DFT results

CdCl4Mg, free-standing 2D crystal by HSE06@PBE → computed smallest direct gap 5.810 eV
H2NbO6Ta (space group R-3) by HSE06@PBE → computed band gap 3.94 eV